According to PBEsol, Ca4RhAl3 (space group Pmm2) has a formation energy from the elements of -0.29 eV atom⁻¹. According to r²SCAN, a nanosheet of Sn2HfS6 has a formation energy from the elements of -0.90 eV atom⁻¹. According to PET-OMat-S (machine-learned potential), Mo2AlN (space group P63/mmc, hexagonal) has a formation energy from the elements of -0.27 eV atom⁻¹. According to LDA, Pb4CdS5 (space group Immm, orthorhombic) (remark: doubtful: it includes the strain energy of another functional's geometry) has a formation energy from the elements of -0.73 eV atom⁻¹. At the r²SCAN level, HfTi2GeO8 (space group Cmmm, orthorhombic) shows a formation energy from the elements of -3.08 eV atom⁻¹. According to rev-vdW-DF2, GeSn2S3Se3 (space group R3, rhombohedral) has a formation energy from the elements of -0.34 eV atom⁻¹. At the PET-OMat-S (machine-learned potential) level, Mg2Cd4Se5S (space group P1, triclinic) shows a formation energy from the elements of -0.84 eV atom⁻¹. At the rVV10 level, Na2LaSbTe3S (space group Pm, monoclinic) shows a formation energy from the elements of -1.04 eV atom⁻¹. At the PBEsol level, La6P3As2Bi (space group C2/m, monoclinic) shows a formation energy from the elements of -1.44 eV atom⁻¹. At the MACE-MPA-0 (machine-learned potential) level, Ti2TaAlIr4Co8 (space group Fmm2, orthorhombic) shows a formation energy from the elements of -0.38 eV atom⁻¹. According to r²SCAN-L, TiWMn4 (space group F-43m) has a formation energy from the elements of -0.10 eV atom⁻¹. At the r²SCAN level, CoPdSi2 (space group Pmc21, orthorhombic) shows a formation energy from the elements of -0.48 eV atom⁻¹.